Computed values

formula	system	theory	remark	result
Ni/Si-terminated NiSi(111) with one Ni atom 1.7 Å below the surface replaced by P	off-site relaxation of P, indices for a cell with b < a < c	RPBE on rescaled rev-vdW-DF2 geometries	the same calculation in rev-vdW-DF2 missed its lab check on pure metals; a host atom moved far off its site; metastable, as the impurity lies over 1 eV lower away from the site	reaction energy for substituting P for Ni, consuming PH₃(g) and releasing 3/2 H₂(g) and ferromagnetic Ni(s) 1.80 eV; E_seg (vs. equivalent site 4.0 Å deep, negative when this site is preferred) -0.85 eV
substitutional Ir at the Ti site 1.8 Å below the Si-terminated C54-TiSi₂(111) surface	axes chosen so that a < b < c	rev-vdW-DF2	this method missed its lab check on pure metals; the clean surface is partly reconstructed	Ir-for-Ti substitution energy vs. solid iridium and titanium 0.84 eV; E_seg (vs. equivalent site 4.7 Å deep, negative when this site is preferred) -0.18 eV